Simulation summary

crystal, system, theory, remark, change in adsorption energy relative to the clean surface (positive = weaker binding) [eV]
NH2NH adsorbed on Ru(0001) precovered with 1.3 dmbd per nm², "1.59 nm² cell, dmbd: 2,3-dimethylbutadiene", optB88-vdW//rev-vdW-DF2, the same calculation in rev-vdW-DF2 missed its lab check on clean surfaces; the clean surface's cell may differ in width, 0.30
H2 adsorbed on Ir(111) precovered with 1.2 (EtCp) per nm², 1.61 nm² cell, r2SCAN+rVV10//rev-vdW-DF2, the same calculation in rev-vdW-DF2 missed its lab check on clean surfaces; the clean surface's cell may differ in width, -0.04
BH2 adsorbed on Mo(110) with a precoverage of 1.7 (CH3)3CN nm⁻², lateral cell area: 1.75 nm², rev-vdW-DF2, this method missed its lab check on clean surfaces; the clean surface's cell may differ in width, -0.09
H2 adsorbed on the Rh(111) surface precovered with 13.9 × 10^14 H atoms/cm², lateral cell area: 1.01 nm², rev-vdW-DF2, this method missed its lab check on clean surfaces; it may split as it lands, 0.27
Al(CH3CH(CH2)CH3)3 adsorbed on Al/Ni-terminated NiAl(110) precovered with 7.3 CO per nm², lateral cell area: 1.64 nm², optB88-vdW//rev-vdW-DF2, the same calculation in rev-vdW-DF2 missed its lab check on clean surfaces; it may split as it lands; an adsorbed state may be short-lived; it binds differently on the clean surface, 0.34
"TiBr4(ads) on C54-TiSi2(111) (Si-term., 8.8 Br/nm² preadsorbed)", lateral cell area: 1.36 nm², rev-vdW-DF2, this method missed its lab check on clean surfaces; the surface itself rearranges; it may split as it lands; an adsorbed state may be short-lived; the layer has a lower arrangement that the search missed; the search may have missed a lower arrangement of the layer; may include a further rebuilding of the surface; the layer is metastable; it binds differently on the clean surface, 0.52
Co(CO)3(NO) adsorbed on the Si-terminated CoSi2(111) surface precovered with 16.1 Si atoms/nm², lateral cell area: 1.12 nm², rev-vdW-DF2, this method missed its lab check on clean surfaces; it binds differently on the clean surface, -0.38
Al(CH3)3 on Al-terminated θ-CuAl2(001) with 6.8 preadsorbed CH3 per nm², lateral cell area: 1.46 nm², optB88-vdW//rev-vdW-DF2, the same calculation in rev-vdW-DF2 missed its lab check on clean surfaces; the surface itself rearranges; it binds differently on the clean surface, 0.38
"Si2H6 adsorbed on the Si-precovered (2.6 nm⁻²), Ni/Si-terminated (111) surface of NiSi", lateral cell area: 1.16 nm², r2SCAN+rVV10//rev-vdW-DF2, the same calculation in rev-vdW-DF2 missed its lab check on clean surfaces; an adsorbed state may be short-lived; it binds differently on the clean surface, 0.23
acac adsorbed on Co/Si-terminated CoSi(100) precovered with 15.4 Si per nm², "1.56 nm² cell, acac: acetylacetonate", optB88-vdW//rev-vdW-DF2, the same calculation in rev-vdW-DF2 missed its lab check on clean surfaces; the surface itself rearranges; an adsorbed state may be short-lived; the layer is metastable; the clean surface's cell may differ in width, -0.08
Ti(CH3CH(CH3)O)4 adsorbed on Al-terminated Al3Ti(110) precovered with 5.9 CH3 per nm², lateral cell area: 1.87 nm², RPBE//rev-vdW-DF2, the same calculation in rev-vdW-DF2 missed its lab check on clean surfaces; an adsorbed state may be short-lived; it binds differently on the clean surface, 0.87
single C atom bound to the Al/Sc-terminated Al3Sc(111) slab already bearing 14.6 N adatoms per nm², lateral cell area: 1.16 nm², RPBE//rev-vdW-DF2, "the same calculation in rev-vdW-DF2 missed its lab check on clean surfaces; the surface itself rearranges; the layer rearranges into a higher form than its reference, and a lower one may exist; an adsorbed atom has sunk below the surface; the layer has a lower arrangement that the search missed; may include a further rebuilding of the surface", -1.21